Calculated properties

## amorphous multicomponent oxide with In, Ga and Zn cations in a mole ratio of 4:1:1, O atom (bonded to 4 In; 3.78 Å from the defect) at interstitial H (charge -1; as H on metal; nearest metals Zn at 1.7 Å, In at 1.9 Å, In at 3.1 Å, Zn at 3.2 Å and In at 3.2 Å)
LAK on r²SCAN geometries results
remark: such values missed their lab check; a learned potential made the glass; usually not the lowest form at this charge
oxygen-17 quadrupolar coupling C_Q: -3.06 MHz